| Crystal | Case | Method | Remark | Result |
|---|---|---|---|---|
| WCl6 adsorbed on TiN(111), with a full layer of NH in the places of the next N | coverage 1.08 per nm², intact | r²SCAN+rVV10 | an idealized termination | shortest hydrogen bond (N-H···Cl, from the surface's H to the acceptor) 2.42 Å; largest change in W-Cl bond length on adsorption 0.129 Å |
| Hf(NEtMe)4 adsorbed on α-cristobalite SiO2(101) with 4.9 single silanols per nm² | coverage 0.61 per nm², intact | r²SCAN+rVV10 | at best metastable, as a reacted form is lower in r2SCAN+rVV10 | shortest hydrogen bond (O-H···N, from the surface's H to the acceptor) 1.62 Å; largest change in Hf-N bond length on adsorption 0.104 Å; largest change in C-N bond length on adsorption 0.017 Å |
| H2O on F- and NH-terminated β-Si3N4(0001) (6.0 and 6.0 per nm², respectively) | coverage 0.67 per nm², intact | r²SCAN+rVV10 | - | shortest hydrogen bond (N-H···O, from the surface's H to the acceptor) 2.00 Å; largest change in O-H bond length on adsorption 0.002 Å |
| acetic acid adsorbed on Si0.5Ge0.5(100)-(2×1), with one Cl on each dimer atom | coverage 0.82 per nm², intact | r²SCAN+rVV10 | one random arrangement of the alloy | shortest hydrogen bond (O-H···Cl, from the adsorbate's H to the acceptor) 2.49 Å; largest change in C-O bond length on adsorption -0.023 Å; largest change in C-H bond length on adsorption -0.007 Å; largest change in C-C bond length on adsorption -0.004 Å |
| pyrrole adsorbed on amorphous Si2N2O with 1.7 NH2, 3.4 OH and 3.4 NH per nm² | coverage 0.85 per nm², intact | r²SCAN+rVV10 | one small patch, and a learned potential made the glass; the surface is metastable, as it has a lower form | shortest hydrogen bond (N-H···N, from the adsorbate's H to the acceptor) 1.96 Å; largest change in N-H bond length on adsorption 0.018 Å |
| HfCp(NMe2)3 adsorbed on hydroxylated rutile SnO2(110), with 4.7 terminal OH and 4.7 bridging OH per nm² | coverage 0.78 per nm², intact | r²SCAN+rVV10 | the gap nearly closes, so it's sensitive to the cell and method; at best metastable, as a reacted form is lower in r2SCAN+rVV10 | shortest hydrogen bond (O-H···N, from the surface's H to the acceptor) 2.02 Å; largest change in Hf-C bond length on adsorption -0.048 Å; largest change in Hf-N bond length on adsorption 0.032 Å; largest change in C-N bond length on adsorption 0.014 Å |
| TiCp(OMe)3 adsorbed on hydroxylated α-Al2O3(0001), with 15.3 bridging OH per nm² | coverage 0.73 per nm², intact | r²SCAN+rVV10 | - | shortest hydrogen bond (O-H···O, from the surface's H to the acceptor) 1.80 Å; largest change in Ti-O bond length on adsorption 0.023 Å; largest change in Ti-C bond length on adsorption 0.021 Å; largest change in C-O bond length on adsorption 0.019 Å |
| tricarbonyl(1,3-cyclohexadiene)ruthenium adsorbed on Si(100)-(2×1), with one OH and one H on each dimer, and every OH on the same side of the row | coverage 0.85 per nm², intact | r²SCAN+rVV10 | - | shortest hydrogen bond (O-H···O, from the surface's H to the acceptor) 1.96 Å; largest change in Ru-C bond length on adsorption -0.010 Å |
| HCOOH adsorbed on a free monolayer of MoS2, with one top S in 16 missing | coverage 0.72 per nm², intact | r²SCAN+rVV10 | - | shortest hydrogen bond (O-H···S, from the adsorbate's H to the acceptor) 2.47 Å; largest change in C-O bond length on adsorption -0.009 Å; largest change in O-H bond length on adsorption 0.006 Å; largest change in C-H bond length on adsorption 0.000 Å |
| 2,2,6,6-tetramethyl-3,5-heptanedione (enol) adsorbed on 4H-SiC(0001), with one OH on each top Si atom | coverage 0.56 per nm², intact | r²SCAN+rVV10 | an idealized termination | shortest hydrogen bond (O-H···O, from the surface's H to the acceptor) 1.97 Å |
| NH3 on SH/H-terminated Ge(100)-(2×1), one of each per dimer, with the SH groups all on one side of the dimer row | coverage 0.78 per nm², intact | r²SCAN+rVV10 | - | shortest hydrogen bond (S-H···N, from the surface's H to the acceptor) 1.82 Å; largest change in N-H bond length on adsorption 0.003 Å |
| N2H4 on hydroxylated wz-ZnO(10-10) (3.0 terminal OH, 3.0 bridging OH, 3.0 H2O per nm²) | coverage 0.75 per nm², intact | r²SCAN+rVV10 | - | shortest hydrogen bond (O-H···N, from the surface's H to the acceptor) 1.64 Å; largest change in N-H bond length on adsorption 0.005 Å; largest change in N-N bond length on adsorption 0.004 Å |
| HF adsorbate on a hydroxylated TiO2(001) anatase surface with a terminal OH coverage of 4.7 per nm² | coverage 0.78 per nm², intact | r²SCAN+rVV10 | the real surface's reconstruction is left out; at best metastable, as a reacted form is lower in r2SCAN+rVV10 | shortest hydrogen bond (F-H···O, from the adsorbate's H to the acceptor) 1.50 Å; largest change in F-H bond length on adsorption 0.058 Å |